Computed values

crystal; symmetry; case; functional; remark; result
GaN(0001) with three OH and one H2O per four outermost Ga atoms, one on each; -; "O atom (in C5HF6O2, which has no bond to the surface; bonded to C; accepting 2 H bonds from O; one of 2 alike) of reacted hexafluoroacetylacetone (enol) (split into C5HF6O2 (with no bond to the surface) and H (on O)), coverage 0.95 per nm²"; r2SCAN ΔSCF on r2SCAN+rVV10 geometries; "its lab check passed, but had no case like this; the slab has an unscreened polarization field; the surface is metastable, as it has a lower form; the slab's own field lowers the top's lines by roughly 0.2 eV against the substrate's; other products may be lower"; O 1s binding energy (referenced to the vacuum level of the adsorbate-free surface, calibrated to one measured line) 536.45 eV
adlayer of CN on the Al-terminated (110) surface of D0₂₃-type ZrAl3; -; 1.47 nm² cell; rev-vdW-DF2; "the surface itself rearranges; at best metastable in rev-vdW-DF2; may be far too high, as forms that rebuild the surface were set aside"; "work function at a coverage of 10.2 per nm² 5.72 eV; average QTAIM (Bader) charge per adsorbate at 10.2 nm⁻² -1.98 e"
wurtzite AlN; P63mc; interstitial N next to interstitial N, charge +1, spin 1/2, about C1 symmetry, nucleus: Al with 5 N at 1.78 to 2.28 Å, 2.28 Å from the atom with the most spin; PBEsol on HSE06 geometries; the isotropic part lacks core polarization; "a_iso(²⁷Al) 27.1 MHz; b(²⁷Al) = (A∥ − A_iso)/2 1.77 MHz"
SiO2 layer on Si0.5Ge0.5(001) strained to match silicon in-plane; -; Si dangling bond (backed by two Si and one Ge, a model of the Pb1 centre) near the interface, 1.0 Å into the Si0.5Ge0.5 from interface 1, total charge 0, reaction: Si• + H2O → Si-OH + H; r2SCAN + harmonic transition-state theory; "one path at one site in one model; the released atom ends up bonded, not free; an end point may not be fully relaxed; only H's modes are counted; no tunnelling; not checked against measurements"; "kH/kD for the forward reaction at 125 °C 7.4; kH/kD for the forward reaction at 400 °C 3.2"
H2S/zb-ZnS(110) (one molecule per top-layer Zn, 1/3 dissociated into SH and H); -; "band of the torsion of SH bonded to Zn (mixed with the torsion of SH2 bonded to Zn; one mode per cell) at the reacting site before the step S-H* + HfCl4 → S-HfCl3* + HCl, 1.2 nm² cell"; PBEsol; "not checked against measurements; less sure, as it couples to atoms that were held"; IR intensity per cell with the field normal to the surface 0.3 km/mol
α-cristobalite SiO2(101) surface with 4.9 single silanol groups per nm²; -; "band of the C-N stretch of N bonded to C and Mo (mixed with the rock of CH3 bonded to C; skeletal bend at C bonded to three C and N; the lower in wavenumber of 2 such; one mode per cell) at the reacting site after the step O-H* + Mo(NtBu)2(NMe2)2 → O-Mo(NtBu)2(NMe2)* + HNMe2, 1.6 nm² cell"; rev-vdW-DF2; "not checked against measurements; the product may have lower forms"; IR intensity per cell with the field normal to the surface 0.6 km/mol
zircon-type ZrSiO4; -; Be_Zr, in the growth that favours it most, with chemical potentials relative to the elements of -4.91 eV for Be and -9.29 eV for Zr; r2SCAN with HSE06 band edges; not checked against measurements; "defect formation energy at the valence band maximum (q = +2) 4.38 eV; defect formation energy at the valence band maximum (q = +1) 5.61 eV; defect formation energy at the valence band maximum (q = 0) 6.45 eV; defect formation energy at the valence band maximum (q = -2) 9.28 eV; formation energy with the Fermi level at midgap 2.83 eV"
Si; -; C_Si-C_Si associate, net spin 1 μB at charge -1 and 0 μB at charge -2; HISS + one-dimensional multiphonon theory with HSE06 coupling; "the pair isn't bound at some charges; such values missed their lab check badly, and real capture can be far faster"; electron capture cross-section σn at 300 K via direct multiphonon emission, defect charge q = -1 before capture 1.2e-16 cm²
non-crystalline In2O3; -; "O atom (bonded to 4 In; 3.01 Å from the defect) at an O vacancy (charge 0; the missing O was bonded to 4 In; nearest metals In at 1.8 Å, In at 1.9 Å, In at 2.2 Å, In at 2.9 Å and In at 3.5 Å)"; r2SCAN; "not checked against measurements; a learned potential made the glass; it may ionize in a larger cell; with the core hole its sign may differ"; "initial-state O 1s core-level binding energy shift relative to the O average in the defect-free film -0.26 eV; ΔEB(O 1s, initial state) with respect to the same site in the defect-free cell -0.08 eV"
gaseous SbMe2(OiPr); -; name: isopropoxodimethylantimony; CCSD(T)//ωB97X-D3(BJ); not checked against measurements; "IE_v 8.56 eV; adiabatic ionization potential 8.04 eV"
TiSi2; Cmcm; N_i, under 1 bar each of NH3 and H2, if no compound forms; PBEsol on rescaled r2SCAN geometries; not checked against measurements; "log₁₀ solubility of N (N/host atomic ratio) at 100 °C -24.6; log₁₀ solubility of N (N/host atomic ratio) at 400 °C -13.4; log₁₀ solubility of N (N/host atomic ratio) at 800 °C -7.9"
AlAs; -; F_i, charge -1, no free-carrier scattering; PBEsol (partly with r2SCAN force constants) + T-matrix and Boltzmann transport; "the same calculation in r2SCAN missed its lab check on dopants that give free carriers; the defect's scattering is probably a little low"; "threshold defect concentration (10% decrease in lattice thermal conductivity κ_lat, 300 K) 6.8e+18 cm⁻³; threshold defect concentration (50% decrease in lattice thermal conductivity κ_lat, 300 K) 9.5e+19 cm⁻³"
4H-SiC; P63mc; B on C's site next to interstitial F, 4H polytype, charge -1, spin 1/2, on the quasi-cubic site of C, about Cs symmetry, nucleus: C with 4 Si at 1.88 to 1.90 Å, 3.04 Å from the atom with the most spin, mean of 2 alike; DD-PBE0 on HSE06 geometries; this charge is never the stable one; "A_iso(¹³C) 9.82 MHz; b(¹³C) (where A∥ = a + 2b) 2.90 MHz; spin density integrated over the atom's Voronoi cell 0.025 electrons"
exchange reaction Hf(CH3)I3(g) + Al(CH3)3(g) → Hf(CH3)2I2(g) + Al(CH3)2I(g); -; -; collision-limit rate theory on PW6B95-D3(BJ)//ωB97X-D3(BJ); "not checked against measurements; no saddle was found, and the real rate may be far lower"; "log10 of an upper bound on the high-pressure-limit rate coefficient in cm³ molecule⁻¹ s⁻¹ at 100 °C -12.0; log10 of an upper bound on the high-pressure-limit rate coefficient in cm³ molecule⁻¹ s⁻¹ at 200 °C -11.2; log10 of an upper bound on the high-pressure-limit rate coefficient in cm³ molecule⁻¹ s⁻¹ at 300 °C -10.6; log10 of an upper bound on the high-pressure-limit rate coefficient in cm³ molecule⁻¹ s⁻¹ at 400 °C -10.3"
amorphous In-Ga oxide (In:Ga = 3:1); -; O atom (bonded to 4 In at 2.16 to 2.28 Å), defect-free, quenched sample 8; r2SCAN; "such values missed their lab check; a learned potential made the glass"; "¹⁷O QCC (C_Q) 3.54 MHz; quadrupolar asymmetry parameter ηQ 0.23"
Mn substituting for Ni at the coincidence interface of Si-terminated NiSi2(111) with Ti-terminated TiN(111); -; one solute atom per 0.88 nm², matched at 7:12 surface cells, rotated by 10.9°, TiN strained by -2.8% and -2.8%; r2SCAN; "this method missed its lab check; an idealized interface, with no sites tried inside the TiN; the conductor would break within itself first"; "Rice-Wang embrittlement energy per solute atom, signed negative for embrittlers and positive for cohesion enhancers, solute ending up on the NiSi2 fracture surface 0.05 eV; change in work of separation per unit area, solute on the NiSi2 fracture surface 0.01 J/m^2"
F-doped Σ19 (116)[1-10] symmetric tilt grain boundary in bcc W; -; one solute atom per 0.62 nm²; PBEsol; only its sign in r2SCAN was checked against measurements; ΔW_sep per solute atom (Rice-Wang), solute at the most stable site of either fracture surface, negative for embrittlement -3.29 eV
hydroxylated (-111)-oriented monoclinic HfO2 surface with 2.3 × 10¹⁴ terminal and 2.3 × 10¹⁴ bridging OH per cm²; -; "band of the Hf-O stretch of OH bonded to two Hf (the lower in wavenumber of 2 such; one mode per cell) at the reacting site after the step O-HfCl3* + H2O → O-HfCl2(OH)* + HCl (earlier: HfCl4 binds at O-H and loses Cl as HCl), 1.3 nm² cell"; r2SCAN+rVV10; "such values missed their lab check in r2SCAN+rVV10; the product may have lower forms; less sure, as it couples to atoms that were held"; "ω_harm 438 1/cm; vibrational wavenumber in the harmonic approximation with hydrogen exchanged for deuterium 423 1/cm"
wurtzite Zn0.67Mg0.33O doped with 8.33% Ca on the cation sites; -; stress-free, one quasi-random Zn28Mg16Ca4O48 cell, uniform polarization reversal through the layered hexagonal structure; r2SCAN; not checked against measurements; "polarization reversal barrier 48.7 meV per formula unit; E_reversed − E_initial (dopants fixed in place) 0.1 meV per formula unit; Ps along c (ΔP/2) 77.4 μC cm⁻²"
amorphous In-Ga-Zn oxide (In:Ga:Zn = 1:4:1); -; Zn atom (bonded to 4 O at 1.90 to 2.19 Å), defect-free, quenched sample 7; r2SCAN; "such values missed their lab check; a learned potential made the glass"; "⁶⁷Zn quadrupole coupling C_Q (eQV_zz/h) 37.4 MHz; quadrupolar asymmetry parameter ηQ 0.41"
gas-phase dissociative ionization e⁻ + ScH(OiPr)2 → ScH(OiPr)⁺ + OiPr + 2 e⁻; -; -; B2GP-PLYP-D3(BJ)//ωB97X-D3(BJ); not checked against measurements; thermochemical threshold at 0 K 11.19 eV
β-Ga2O3; C2/m; Ag_Ga, charge -1, spin 1/2, on the Ga site with 6 O at a mean 2.00 Å, about C1 symmetry; r2SCAN on HSE06 geometries; -; "total spin population on the Ag atoms 0.51 electrons; total spin population on the Ga atoms 0.01 electrons; total spin population on the O atoms 0.48 electrons"
Ta5N6; P63/mcm; Os migration by the interstitial mechanism; r2SCAN; "not checked against measurements; the ideal crystal is unstable in this method; may be a little too low, as the path may rely on the cell's periodic images"; "Em in the (001) plane 3.12 eV; upper limit on the migration energy for diffusion in all three dimensions 4.43 eV; dissolution energy of Os at the rate-limiting saddle point (reference: bulk osmium) 8.67 eV"
zero-bias junction of w-Al0.67Sc0.33N(0001) with Ti-terminated TiN(111) on both sides; -; 8 cation planes thick, ordered alloy with zigzag chains of the rarer cation, rock-salt TiN strained to fit the film, abrupt single-domain model, polarized from bottom to top, with one added N atom in the layer of cation plane 3 from the bottom, one per 55 Å², neutral cell, planes counted from the interface that the polarization points away from; r2SCAN+rVV10; "not checked against measurements; the electrode is strained by up to 5.6%"; "DOS at the Fermi level in cation layer 1 0.075 per eV per cation; DOS at the Fermi level in cation layer 2 0.0045 per eV per cation; DOS at the Fermi level in cation layer 3 0.00077 per eV per cation; DOS at the Fermi level in cation layer 4 0.00013 per eV per cation; DOS at the Fermi level in cation layer 5 0.00023 per eV per cation; DOS at the Fermi level in cation layer 6 0.0011 per eV per cation"